According to PBEsol ΔSCF on r²SCAN+rVV10 geometries, a surface Ir atom (bonded to 9 Ir, and to N of the adsorbate; 0.2 Å above the adsorbate-free surface's top heavy atom; one of 2 alike) beside intact adsorbed HfCp(NMe2)3 on bare Ir(111) (coverage 0.98 per nm²) (remark: its lab check passed, but had no case like this; partly dissociated, with a bond stretched by over 18%) has an Ir 4f7/2 core-level binding energy relative to EF (calibrated against one experimental peak) of 60.67 eV and a ΔEB(Ir 4f7/2) relative to the substrate line of -0.14 eV.